Computed values

β-MoGe2 in I4/mmm, neutral C interstitial, 27-atom cell / DFT-PBE / maximum change in position of a host atom 0.237 Å
Ba3AlAs3 in Cmce, #64, neutral point defect V_As (next to 2 Al), 28-atom simulation cell / DFT-PBEsol / maximum change in position of a host atom 0.481 Å
elemental manganese (Mn) in Fm-3m, #225, neutral point defect Mn_i, 27-atom simulation cell / DFT-PBE (remark: doubtful) / maximum change in position of a host atom 0.400 Å
η-Hf3N2 in R-3m, #166, neutral point defect N_i, 35-atom simulation cell / DFT (r2SCAN) / maximum change in position of a host atom 0.076 Å
SnSiGe2 in P3m1, neutral F interstitial, 32-atom cell / DFT-PBEsol / maximum change in position of a host atom 0.060 Å
Ti6Ni7Ga16 in Fm-3m, neutral Ni interstitial, 29-atom cell / DFT-PBEsol / maximum change in position of a host atom 0.314 Å
ordered Ga0.375Al0.625As in P3m1, #156, neutral point defect O_i, 48-atom simulation cell / DFT-PBE / maximum change in position of a host atom 0.592 Å
ordered Ge0.25Si0.75O2 in C2, #5, neutral point defect Si_i, 24-atom simulation cell / DFT-PBEsol / maximum change in position of a host atom 1.899 Å
W5Mo2C7 in Cm, neutral H interstitial, 42-atom cell / DFT (r2SCAN) / maximum change in position of a host atom 0.067 Å
ordered Ga0.25Al0.75N in Pm, #6, neutral point defect N_i, 32-atom simulation cell / DFT-PBEsol / maximum change in position of a host atom 0.644 Å
ordered K0.8Na0.2Cl in I4/m, #87, neutral point defect K_i, 30-atom simulation cell / DFT-PBEsol / maximum change in position of a host atom 2.531 Å
GeSi2N4 in I-42d, #122, neutral point defect N_i, 28-atom simulation cell / DFT-PBE / maximum change in position of a host atom 0.907 Å